| Formula | Space group | System | Theory | Remark | Top optical phonon [cm⁻¹] |
|---|---|---|---|---|---|
| ordered Ge0.5Si2.5N4 | R-3m, #166 | - | DFT-PBEsol | without LO-TO splitting | 927 |
| CdHgSSe | P3m1 | +1.6% uniaxial strain along [0001] | MACE-MPA-0 (machine-learned potential) | without LO-TO splitting | 232 |